Computed values

Task: estimate the r2SCAN+rVV10 result for the reaction Ge-H* + BCl3 → Ge-Cl* + BHCl2 (ligand's swap with surface hydrogen) on Ge(100)-(2×1):H, one H per surface dimer atom (in-plane supercell area 1.28 nm²).
Answer: length of the new Ge-Cl bond in the product 2.19 Å

Task: estimate the r2SCAN+rVV10 result for the etch step (*Si)2(*SiCl)GeCl + Cl(g) → (*Si)(*SiCl)GeCl2 + *Si• (Cl• breaking the Ge-Si back bond, from the Ge side; Ge in place of the reacting Si atom) on Cl-terminated Si(100)-(2×1), one Cl per dimer atom (1.18 nm² slab cell).
Answer: length of the new Ge-Cl bond in the product 2.20 Å